Crystal, Case, Theory, Remark, Spacing between cation layers 7 and 8 (counted from the face with the higher vacuum level) [Å]
free-standing fluorite (Fm-3m) CeO2(110) slab with 8 cation layers, with 2 HCl taken up on each face per 42 Å² cell, r2SCAN+rVV10, not checked against measurements; sensitive to the arrangement of H, 1.853